compound & symmetry & theory & bulk modulus [GPa] \\
\hline
Cd$_3$MgTe$_4$ & P$\bar{4}$m2 & DFT (PBEsol) & 40 \\